{"compound": "P_Al substitutional defect at the coincidence-site interface of IrAl(110) and Ta-terminated WC-structured TaN(0001)", "system": "one solute atom per 1.14 nm², matched at 9:16 surface cells, rotated by 5.9°, TaN strained by -0.4% and -4.2%", "method": "DFT-r2SCAN", "remark": "not checked against measurements; an idealized interface, with no sites tried inside the TaN; the host has moments that may be an artifact; the conductor would break within itself first", "free-surface segregation energy from a substitutional site in bulk IrAl (negative if bound) (solute on the IrAl fracture surface) [eV]": -2.98}
{"compound": "splitting of adsorbed CHOH into adsorbed COH and one hydrogen adatom on the silicon-terminated (210) face of HfSi (axis lengths b < c < a)", "method": "harmonic transition-state theory on optB88-vdW//rev-vdW-DF2", "remark": "the same calculation in rev-vdW-DF2 missed its lab check on barriers", "log10 of the forward rate constant in s⁻¹ (200 °C)": 1.8, "log10 of the forward rate constant in s⁻¹ (300 °C)": 3.8, "log10 of the forward rate constant in s⁻¹ (400 °C)": 5.2, "log10 of the backward rate constant in s⁻¹ (300 °C, per site at unit coverages)": 7.0}
{"compound": "Al3YN4", "space_group": "Cm", "system": "Al-site Sc (Sc_Al), an ordered alloy, on the 2a site with 4 N neighbours at a mean 1.95 Å", "method": "r2SCAN with HSE06 band edges", "remark": "a further charge may be stable", "only stable charge [e]": 0.00}
{"compound": "amorphous In-Ga-O with In:Ga = 3:1", "system": "O atom (bonded to 4 In; 3.31 Å from the defect) at an O vacancy (charge 0; the missing O was bonded to 4 In; nearest metals In at 1.5 Å, In at 2.2 Å, In at 2.2 Å, In at 2.5 Å and In at 3.7 Å)", "method": "HSE06 on r2SCAN geometries", "remark": "such values missed their lab check; a learned potential made the glass", "quadrupole coupling C_Q of ¹⁷O [MHz]": -3.40}